DFT results

formula	space group	case	method	remark	result	experiment
FeAsCl	Pmn21	-	PBEsol	-	maximum first-shell Cl–neighbour separation r_max 2.402 angstrom	-
ordered Hg0.5Zn0.5S	P6_3mc	-	PBEsol	-	minimum optical phonon frequency ω_min at the Γ point (imaginary modes negative) 24.27 cm⁻¹	-
Cu3CsS2	P-3m1	[1-100] axis strained by -4.5%, remaining dimensions unchanged	PBE	doubtful	conduction-band effective mass 0.47 m_e	-
Pb2CdSeTe2	P3m1	at 3 GPa	r²SCAN+D3(BJ)	-	theoretical bandgap 0.34 eV	-
NiCoO2	R-3m	-0.75% strain applied along the [0001] axis	PBEsol	-	volume per atom 8.8 Å3/atom	-
Al7GaAs4Sb4	Cm	-1.5% (100) biaxial strain	PBEsol	-	volume per atom 25.3 Å3/atom	-
PbGe2	P-6m2	-	AM05	-	theoretical bandgap 0.00 eV	-
Ni2SeO	P4/mmm	-	PBEsol	-	volume per atom 12.1 Å3/atom	-
Zr2PbSrO6	P4/mmm	-	PBE	-	theoretical bandgap 3.04 eV	-
MoAsI	P-6m2	-	RPBE	-	density of electronic states g(E) within roughly 0.2 eV on either side of the Fermi level 0.956 states/eV per atom	-
ordered W0.5Mo0.5S2	-	nanosheet, strained +4% along both in-plane axes	LDA	-	strain energy per atom 47.00 meV per atom; average in-plane stress (tensile positive) 6.382 N/m	-
TiZrSn2O6	P4/mmm	-	PBEsol	-	calculated density 6.070 g/cm^3; avg. NN distance rNN 2.137 angstrom; cell parameter a 5.656 angstrom; length of lattice vector c 4.041 angstrom; mean distance d_avg of the 12 nearest atoms from the Sn site 2.838 angstrom	-
ZnGeSi2N4	I-4	P = 8 GPa	r2SCAN	-	cell parameter a 4.655 angstrom; length of lattice vector c 7.964 angstrom; calculated density 4.816 g/cm^3; avg. NN distance rNN 1.835 angstrom; mean distance d_avg of the 4 nearest atoms from the Zn site 2.099 angstrom	-
B2 CoAl	Pm-3m	-	PBEsol	without LO-TO splitting	maximum zone-center phonon frequency (no LO-TO splitting) 342 cm⁻¹	-
h-ScN	P63/mmc	-	PBEsol	-	calculated density 3.727 g/cm^3; avg. NN distance rNN 2.131 angstrom; cell parameter a 3.691 angstrom; length of lattice vector c 4.453 angstrom; mean distance d_avg of the 4 nearest atoms from the Sc site 2.155 angstrom	ScN (phase not stated): density 4.21 g/cm³ (theoretical density, cubic)
HfMoSe4	P2/m	-	PBE+D3(BJ)	-	volume per atom 21.2 Å3/atom	-
CuCoFe2	P2/m	-	PBE	-	distance from iron to the closest atom in its first coordination shell 2.524 angstrom; maximum first-shell Fe–neighbour separation r_max 2.547 angstrom	-
MoGeSi	P4/mmm	+1.5% (001) biaxial strain	PBEsol	-	volume per atom 14.4 Å3/atom	-
HfSiC2	P3m1	-	LDA	doubtful: it includes the strain energy of another functional's geometry	ΔEf -0.05 eV per atom	-
Mo2WTaSe8	P-6m2	-1.6% (0001) biaxial strain	LDA	-	density of electronic states g(E) within roughly 0.4 eV on either side of the Fermi level 0.212 states/eV per atom	-
Co3MgO4	P2/m	-1.2% strain applied along the [010] axis	PBEsol	-	net magnetization 0.00 Bohr magnetons per atom	-
Ga2Al2PAs3	Cm	+2% uniaxial strain along [100], other dimensions held	r2SCAN	-	directionally averaged hole effective mass (harmonic mean) 0.211 m_e; strain energy per atom 4.147 meV per atom; axial stress under uniaxial loading (tensile positive) 3.068 GPa	-
Sb2O5	P21/c	at 10 GPa	r2SCAN	-	cell parameter a 9.514 angstrom; lattice constant b 4.799 angstrom; length of lattice vector c 7.063 angstrom; calculated density 7.103 g/cm^3; avg. NN distance rNN 1.921 angstrom; distance from antimony to the closest atom in its first coordination shell 1.871 angstrom	Sb2O5 (C2/c) at ambient pressure: density 6.7 g/cm³
HfAl2SrO6	P4/mmm	-	r2SCAN	-	conduction-band effective mass 0.60 m_e	-
B2NP	P3m1	-	r2SCAN	-	single-crystal elastic constant C13 54.61 GPa; single-crystal elastic constant C33 678.5 GPa; single-crystal elastic constant C44 176.6 GPa	-
germanium disulfide	-	nanosheet, strained -0.8% along both in-plane axes	PBE	-	EA 4.21 eV	-
InCo2CuO4	C2/m	-	PET-OMat-S (machine-learned potential)	without LO-TO splitting	maximum zone-center phonon frequency (no LO-TO splitting) 639 cm⁻¹	-
antifluorite sodium selenide	-	-	PBEsol	-	theoretical bandgap 2.01 eV	-
Cd5SeTe4	I4/mmm	-	LDA	-	volume per atom 25.7 Å3/atom	-
Co2NiSi6	P-3m1	-	r2SCAN	-	ΔEf -0.43 eV per atom	-
BiAl10InBa10	Pmm2	-	r2SCAN	-	maximum first-shell Bi–neighbour separation r_max 3.696 angstrom	-
AlBNSb	Cm	-0.75% strain applied along the [010] axis	r2SCAN	-	density of electronic states g(E) within roughly 0.2 eV on either side of the Fermi level 0.226 states/eV per atom; strain energy per atom 0.733 meV per atom; axial stress under uniaxial loading (tensile positive) -1.484 GPa	-